With DFT (PBEsol), we obtain for the (101) face of Ir2Cu (space group No. 140) (7.1 Å film) an average nearest-neighbor distance of 2.487 angstrom, a geometric slab thickness excluding atomic radii of 6.373 angstrom and a shortest interatomic distance d_min of 2.430 angstrom. Calculations on the (11-20) face of Si2CGe (space group No. 156) (8.6 Å film) with DFT (PBE) (remark: doubtful: it includes the strain energy of another functional's geometry) yield a surface energy per unit area of 0.21 J/m².